First-principles data

PBEsol gives Hf2CB in I41/amd a ΔH_f of -0.72 eV per atom.
SevenNet-l3i5 (machine-learned potential) gives wolframite-type NbScO4 a ΔH_f of -3.01 eV per atom.
PET-OMat-S (machine-learned potential) predicts that Y4Ir3Pd in P4/mmm has a ΔH_f of -0.85 eV per atom.
r2SCAN gives ZrHf2GeO8 in No. 21 a ΔH_f of -3.19 eV per atom.
rev-vdW-DF2 gives Sn2Au4Sr3Ba in No. 5 (remark: doubtful: it includes the strain energy of another functional's geometry) a ΔH_f of -0.73 eV per atom.
PET-OMat-S (machine-learned potential) gives V3B2 in P4/mbm a ΔH_f of -0.71 eV per atom. In experiments on V3B2 (P4/mbm), the formation enthalpy is -303.76 kJ/mol, or -0.62965 eV/atom (298 K).
optB88-vdW gives Co5Mn in No. 189 (remark: doubtful: it includes the strain energy of another functional's geometry) a ΔH_f of 0.04 eV per atom.
LAK gives Ga4InP3Sb2 in No. 160 (remark: doubtful: it includes the strain energy of another functional's geometry) a ΔH_f of -0.35 eV per atom.